DD-RSH-CAM run on zincblende BP in #216, substitutional strontium on the boron site (remark: not converged with the cell's size; this method missed its lab check) finished: (+1/0) thermodynamic transition level above the valence band edge = 0.48 eV, (+1/0) thermodynamic transition level below the conduction band edge = 1.47 eV, (0/-1) thermodynamic transition level above the valence band edge = 1.07 eV, (0/-1) thermodynamic transition level below the conduction band edge = 0.89 eV
DFT-HSE06 run on β-Si3N4, silicon antisite on the nitrogen site adjacent to substitutional aluminum on the silicon site, N site in a shell of 3 Si, mean radius 1.73 Å, charge states +3 and +2 with net moments of 1 μB and 0 μB respectively, the +2 state being metastable (remark: one charge is never the lowest (negative U)) finished: (+3/+2) thermodynamic transition level above the valence band edge = 0.57 eV, (+3/+2) thermodynamic transition level below the conduction band edge = 5.19 eV